DFT results

- Mg₁₅Ga in P6̄m2, no. 187: r2SCAN meta-GGA density 2.05 g/cm³, energy above competing phases 18 meV/atom, cohesive energy 1.79 eV/atom, states at Fermi level 0.36 per eV per atom
- U₂Pt₂Cd in P4/mbm, no. 127: r2SCAN meta-GGA energy of formation -0.71 eV/atom
- kesterite Ag₂ZnGeS₄: G0W0@r²SCAN (with r²SCAN's spin-orbit coupling added) calculated excess of the least direct gap over the band gap by G0W0 with spin-orbit coupling 0.00 eV
- BeGa2SiN4 in I-4: r2SCAN meta-GGA net moment 0.00 μB/atom